Computed values

formula & space group & case & method & indium-115 quadrupole coupling constant eQV_zz/h [MHz] & EFG asymmetry (V$_{xx}$ − V$_{yy}$)/V$_{zz}$ & site spin magnetisation (Voronoi-cell integration) [electrons] & spin-up minus spin-down s occupation in the atom's PAW sphere [electrons] & atomic p spin population ρ$_{p}$ (PAW sphere) [electrons] \\
\hline
bixbyite indium sesquioxide & Ia$\bar{3}$, cubic & silver replacing indium, charge +1, spin 1/2, on the In site with 6 O at a mean 2.18 Å, about Ci symmetry, nucleus: In with 6 O at 2.13 to 2.28 Å, 3.37 Å from the atom with the most spin, mean of 2 alike & HSE06 & 173 & 0.58 & -0.003 & -0.002 & -0.002 \\